First-principles data

Q: What does a learned potential, on a structure that the potential relaxed and DFT didn't give for CsNaZrF6 [F-43m, No. 216]?
A: The mean atomic volume of the structure optimised with a machine-learned potential and not with DFT is 18.45 Å³ per atom, the ΔE_f with both energy and relaxation from an ML potential instead of DFT is -3.607 eV/atom and the machine-learned force field energy above the hull of competing phases (MLFF-optimised geometry, not optimised by DFT) is 34 meV per atom.

Task: estimate the r²SCAN+D4 result for (SBrF2)(BF4) [P1, No. 1].
Answer: formation energy from the elements -2.09 eV/atom